Calculated properties

Q: What does r2SCAN ΔSCF on HSE06 geometries give for an In atom (bonded to 4 O at 2.06 to 2.17 Å; 2.6 Å from the defect's centre; 3.0 Å into the amorphous In2O3 from the interface) at an O vacancy with 2 N in place of 2 O beside it (charge +2; 0.6 Å into the amorphous In2O3 from the interface) in a stack of a-HfO$_2$ on a-In$_2$O$_3$ (remark: atoms' shifts narrowly missed their lab check; one small model of the interface; includes a wider rearrangement of the stack)?
A: The In 3d binding energy shift with respect to the same atom without the defect is 0.74 eV.

Task: estimate the r2SCAN with half a core hole result for an O atom (neighbours Ga at 1.83 Å (which has 4 O), Zn at 1.89 Å (3 O), Zn at 2.06 Å (4 O); 3.32 Å from the defect) at an O vacancy (charge 0; the missing O was bonded to 2 Ga and 1 Zn; nearest metals Ga at 1.2 Å, Ga at 1.5 Å, Zn at 2.7 Å, Ga at 3.5 Å and Zn at 3.6 Å) in amorphous gallium zinc oxide with an atomic Ga:Zn ratio of 2:1 (remark: such values missed their lab check; a learned potential made the glass; includes a lasting rearrangement of the glass).
Answer: O K-edge NEXAFS onset shift referenced to the same atom without the defect -0.05 eV and ΔE$_{centroid}$ (O K-edge XAS, relative to the same atom without the defect) -0.03 eV

Q: What does rev-vdW-DF2 give for O(ads) on the W (110) facet (6 O adatoms per cell (10.5 nm⁻²), the most weakly bound one in its preferred site while the rest remain adsorbed)?
A: The height of O relative to the top atomic plane of the clean surface is 1.28 Å, the nearest-neighbor O–W distance is 2.03 Å, the r(O···O) to the closest other O in the layer is 2.71 Å and the net charge on oxygen (Bader partitioning) is -1.04 e.

Task: estimate the HSE06-D3(BJ)//r2SCAN+rVV10 result for the reaction Al(N2H4)* + 3 F* → Al vacancy + AlF3(N2H4)(g) at a top Al atom (originally bonded to 6 F) on six-coordinate site of α-AlF$_3$(01-12) (periodic surface cell, 1.92 nm² in area) (remark: not checked against measurements; a state may be metastable).
Answer: ΔE$_{des}$ of the etch product 5.93 eV

Q: What does DFT (PBEsol) give for the band of the O-H stretch of OH bonded to Ga and In (mixed with the O-H stretch of OH bonded to two Zn; one mode per cell) at the reacting site after the step O-H* + O-SiH3* → (O)2SiH2* + H2 (earlier: SiH3(NiPr2) binds at O-H and loses NiPr2 as HNiPr2) on amorphous InGaZnO$_4$ slab bearing 6.9 OH per square nanometer of surface (computational cell 1.2 nm² in area) (remark: such values missed their lab check in r2SCAN+rVV10; one small patch, and a learned potential made the glass; the product may have lower forms)?
A: The band position (harmonic approximation) is 3667 1/cm.

Task: estimate the DD-PBE0 on HSE06 geometries result for the Si$_{\mathrm{Al}}$–Ti$_{\mathrm{Al}}$ center in aluminum nitride (AlN) (-1 charge state, S = 3/2, symmetry close to C1).
Answer: summed spin population Σρ(Al) 0.58 electrons, summed spin population Σρ(N) 0.53 electrons, summed spin population Σρ(Si) 0.03 electrons and summed spin population Σρ(Ti) 1.86 electrons

Q: What does r2SCAN ΔSCF on HSE06 geometries give for an O atom (bonded to 1 C at 1.44 Å and 1 Si at 1.62 Å with an angle of 122°; 2.6 Å from the defect's centre; 1.0 Å into the amorphous SiO2 from the interface) at a Si dangling bond (backed by three C) (charge 0; spin moment 1 μB; 0.4 Å into the 4H-SiC from the interface) in a stack of SiO$_2$/4H-SiC(1-100) stack (remark: atoms' shifts narrowly missed their lab check; one small model of the interface; the mean of any spin-split line)?
A: The O 1s CLS vs. mean BE inside defect-free a-SiO$_2$ is -0.62 eV.

Task: estimate the harmonic transition-state theory on r2SCAN+rVV10//rev-vdW-DF2 result for the reaction NiCp2* → Ni(cyclo[CCHCHCHCH])(Cp)* + H* on Ni(111) (remark: the same calculation in rev-vdW-DF2 missed its lab check on barriers; an adsorbate's ring lies on the surface, and has nearly left its metal).
Answer: base-10 logarithm of the per-site reverse rate constant in s⁻¹ at 300 °C and unit coverages -10.6

Task: estimate the HSE06 hybrid DFT result for a Si atom (bonded to 3 O at 1.56 Å; 2.2 Å from the defect's centre; 4.4 Å into the amorphous SiO2 from the other interface) at an O vacancy (charge +2; 5.2 Å into the amorphous SiO2 from the interface) in a stack of Si$_3$N$_4$ capped with SiO$_2$ (remark: one small model of the interface).
Answer: q_Si (IAO, ground state) 1.91 e

Q: What does RPBE on r2SCAN geometries give for Y on Nb's site in Nb2N (space group P-31m) (rich limits set by the pure elements or spontaneous vacancies, ignoring other compounds) (remark: not checked against measurements)?
A: The defect formation energy of dissolved Y, Nb-rich chemical potentials, bulk Y reference is 0.55 eV and the defect formation energy of dissolved Y, N-rich chemical potentials, bulk Y reference is -0.67 eV.

Task: estimate the r2SCAN meta-GGA result for Y on La's site next to interstitial O in hexagonal La2O3 (space group P-3m1) (charge +2, on the O site with 4 La at 2.37 to 2.45 Å, atom: Y with 6 O at 2.20 to 2.33 Å, part of the defect).
Answer: ground-state q$_{Bader}$(Y) 2.18 e

Q: What does harmonic transition-state theory on r2SCAN+rVV10//rev-vdW-DF2 give for the breakdown of surface-bound SiH$_3$SiH$_2$SiH$_2$ to adsorbed SiH$_3$SiH$_2$ and SiH$_2$ fragments on (010)-oriented ScSi (Sc/Si surface termination, unit cell edges c < a < b) (remark: the same calculation in rev-vdW-DF2 missed its lab check on barriers)?
A: The base-10 logarithm of the per-site reverse rate constant in s⁻¹ at 300 °C and unit coverages is 2.5.